Computed values

1. wurtzite ZnO (P63mc), Cu on Zn's site next to Na on Zn's site, charge 0, spin 1, about Cs symmetry, nucleus: Na with 4 O at 2.17 to 2.25 Å, part of the defect, 3.17 Å from the atom with the most spin: DD-PBE0 on HSE06 geometries ²³Na nuclear quadrupole coupling constant 1.67 MHz, spin density integrated over the atom's Voronoi cell 0.002 electrons